Calculated properties

| Crystal | System | Method | Remark | Result |
|---|---|---|---|---|
| OH-terminated amorphous SiO2 (4.1 OH nm⁻²) | reaction Ru(tmm)(CO)3 → Ru(tmm)(CO)2* + CO (Ru(tmm)(CO)3 = tricarbonyl(trimethylenemethane)ruthenium) at a full inhibitor layer of trimethoxy(propyl)silane (bound by Si(nPr)(OMe)3 + H* → SiC5H13O2* + CH4O; 2.8 per nm²), less one molecule per cell,, 1.45 nm² periodic slab model | r2SCAN+rVV10 | not checked against measurements; one patch of a glass that a learned potential made; the slab has a lower form | ΔE_rxn (separated reactants → adsorbed products) 0.71 eV |
| reaction Ru(PhEt)* + O* → Ru* + cyclo[C(CH2CH3)(O)CHCHCHCHCH]* on Ru(0001) | PhEt: ethylbenzene | RPBE//rev-vdW-DF2 | this method puts whole depositions too far uphill | surface reaction energy ΔE, each adsorbate in its own cell 1.53 eV |
| the reaction NH3* → NH2* + H* on Ir(111) precovered with 3.1 acac per nm² | 1.61 nm² cell, acac: acetylacetonate | r2SCAN+rVV10//rev-vdW-DF2 | not checked against measurements; the layer rearranges into a higher form than its reference, and a lower one may exist; the layer rearranges into a lower form than its reference; the layer has a lower arrangement that the search missed; the search may have missed a lower arrangement of the layer | surface reaction energy ΔE, each adsorbate in its own cell 0.76 eV |
| reaction BH3* + F* → BH2* + HF* on the Mo(111) surface | - | RPBE//rev-vdW-DF2 | not checked against measurements | surface reaction energy ΔE, each adsorbate in its own cell 1.28 eV |
| reaction MoH2(Cp)* → MoH2* + (Cp)* on Si-terminated hexagonal MoSi2(10-11) | - | optB88-vdW//rev-vdW-DF2 | this method puts whole depositions too far uphill; the surface itself rearranges; an adsorbed atom has sunk below the surface | surface reaction energy ΔE, each adsorbate in its own cell 2.11 eV |
| reaction CH2CHO* + O* → CHCHO* + OH* on the W(110) surface | - | rev-vdW-DF2 | not checked against measurements | surface reaction energy ΔE, each adsorbate in its own cell 0.74 eV |
| OH-terminated amorphous HfO2 (6.7 OH nm⁻²) | reaction MoOF4 → MoOF3* + F*, 1.19 nm² periodic slab model | ωB97M-V//r2SCAN+rVV10 | not checked against measurements; one patch of a glass that a learned potential made; other bonds change too | ΔE_rxn (separated reactants → adsorbed products) -2.33 eV |
| H-covered Si(001)-2×1, strained by −3.0% in its plane | reaction H* + H* → H2(g) (recombinative desorption) with one atom from each of two neighbouring top atoms that aren't dimerised (SiH-H and SiH-H), 2.22 nm² cell | ωB97M-V//r2SCAN+rVV10 with a CCSD(T) cluster correction | not checked against measurements | reaction energy to the separated products 0.20 eV; surface reaction energy excluding product desorption 0.15 eV; ΔE_des of the gaseous product 0.05 eV |